DFT results

HSEsol gives W2Ti2S7Se in P3m1 a computed energy band gap of 0.00 eV. r²SCAN predicts that HfTaIn4 in P4/mmm has an average DOS within approximately ±0.2 eV of the Fermi level of 0.427 states/eV per atom. TASK predicts that AlCsS2 in #15 has a computed smallest direct gap of 5.785 eV. r²SCAN predicts that Ba4PoTe3 in #221 (+2.4% equibiaxial strain in (001), other strain components zero) has a ⟨d_NN⟩ of 3.549 Å, a shortest Ba–neighbor distance in the first coordination shell of 3.549 Å and a longest Ba–X distance (X = first-shell neighbor) of 3.634 Å. PBEsol gives HgAu2GeTe4 in #121 a bulk modulus B of 53 GPa. r²SCAN gives CuRh2Sc in #123 an average DOS within approximately ±0.2 eV of the Fermi level of 1.176 states/eV per atom, an average Fermi velocity of 2.897 10⁵ m/s, a free-carrier plasma energy averaged over all directions of 4.957 eV, a Drude plasma frequency for light polarized in the basal plane of 5.188 eV, a Drude plasma frequency for light polarized along c of 4.460 eV and a bulk resistivity × MFP, directional mean of 7.271 10⁻¹⁶ Ω m². BLYP gives CaNaRbH4 in #107 a formation energy of -0.43 eV per atom. r²SCAN predicts that Li3Te2 in #164 has an average DOS within approximately ±0.2 eV of the Fermi level of 0.610 states/eV per atom, a free-carrier plasma energy averaged over all directions of 3.338 eV, a Drude plasma frequency for light polarized in the basal plane of 2.517 eV, a Drude plasma frequency for light polarized along c of 4.557 eV, a bulk resistivity × MFP, directional mean of 19.12 10⁻¹⁶ Ω m² and a product of resistivity and electron mean free path in the ab plane of 30.85 10⁻¹⁶ Ω m². HISS+SOC predicts that BiNiLa in #216 has a bulk modulus B of 79 GPa. HSE06 predicts that Sr2TaNbO7 in Cm has a volume per atom of 17.8 A^3/atom. r²SCAN gives Al4GaN4As in Imm2 a ρ of 4.101 g/cm^3, a ⟨d_NN⟩ of 1.970 Å, a lattice parameter a of 3.270 Å, a lattice constant b of 3.272 Å, a cell length c of 23.35 Å and an average nearest-neighbor distance at the 4-coordinate N site of 1.937 Å. PET-MAD-S 1.6+D3(BJ) (machine-learned potential) predicts that LaHBr2 in #160 (with the lattice vectors of LaHCl2) (remark: without LO-TO splitting) has an ω_max(Γ) of 1015 1/cm. PBEsol+DMFT predicts that SnRhIrMn in #47 (with the lattice vectors of MnCoIrSn) has a largest long-lived d-shell local moment in the paramagnetic state of 3.669 μB and a max. d-shell μ_inst of 3.808 μB. RPA@PBEsol gives TiCrSiC3 in #156 (remark: doubtful: it includes the strain energy of another functional's geometry) a formation energy of 0.13 eV per atom. HSE03 gives Au2Ni4MnMgN2 in #139 (-1% biaxial strain parallel to (100)) (remark: not the ground state) an average DOS within approximately ±0.2 eV of the Fermi level of 0.159 states/eV per atom, a spin polarisation near the Fermi level of -17.84 % and a largest local magnetic moment (spin contribution) of 3.458 μB. HSE06 predicts that Fe6BSiGe in #174 has a volume per atom of 11.4 A^3/atom. r2SCAN+SOC gives ScCsS2 in #15 a volume per atom of 36.1 A^3/atom. r²SCAN gives SnCuZr in #194 an average DOS within approximately ±0.2 eV of the Fermi level of 0.356 states/eV per atom, a free-carrier plasma energy averaged over all directions of 3.317 eV, a Drude plasma frequency for light polarized in the basal plane of 2.252 eV, a Drude plasma frequency for light polarized along c of 4.781 eV, a bulk resistivity × MFP, directional mean of 22.56 10⁻¹⁶ Ω m² and a product of resistivity and electron mean free path in the ab plane of 42.82 10⁻¹⁶ Ω m². vdW-DF-cx predicts that ZnCaGe in #129 (with the lattice vectors of CaZnSn) has an average DOS within approximately ±0.2 eV of the Fermi level of 0.208 states/eV per atom. vdW-DF3-opt2 predicts that chalcopyrite MgSiAs2 has a volume per atom of 23.8 A^3/atom. PET-OMat-S (machine-learned potential) gives OsCsF6 in #148 a lowest ω_opt(Γ) (< 0 if imaginary) of 46.19 1/cm. PBEsol gives ZnMg4O5 in #71 a m_h* (harmonic average over directions) of 2.123 m_e, a Hill shear modulus of 112.2 GPa, a polycrystalline Young's modulus (Hill) of 274.6 GPa, a polycrystalline Poisson's ratio ν (Hill average) of 0.224 and a longitudinal sound speed in the polycrystalline material of 8.588 km/s. HSE06 predicts that YIn3Sb2Te6 in #8 has a m_h* (harmonic average over directions) of 0.700 m_e and an InYTe2–InSbTe2 mixing energy (R3m endmembers as reference) of 1.894 meV atom⁻¹. MACE-MPA-0 (machine-learned potential) predicts that BiLaO2S in #11 has a formation energy of -2.15 eV per atom.